First-principles data

PET-MAD-S 1.6 (machine-learned potential) predicts that PbCuPF (P4/mmm, #123) has a lowest optical phonon at the zone centre (negative if imaginary) of -81.47 cm⁻¹. SevenNet-0 (machine-learned potential) predicts that HfNbN2 (hafnium niobium nitride) (P-6m2, #187) (+2% uniaxial strain along [11-20]) has a lowest optical phonon at the zone centre (negative if imaginary) of 110.7 cm⁻¹.